Formula, Case, Functional, Remark, ¹⁷O C_Q [MHz], Electric field gradient asymmetry parameter
non-crystalline In–Ga–Zn oxide with [In]:[Ga]:[Zn] = 2:1:1, "O atom (bonded to 4 In; 3.69 Å from the defect) at an O vacancy (charge 0; the missing O was bonded to 4 In; nearest metals In at 1.9 Å, In at 2.2 Å, In at 2.6 Å, In at 2.7 Å and Zn at 3.2 Å)", DFT-r2SCAN, such values missed their lab check; a learned potential made the glass, -1.33, 0.47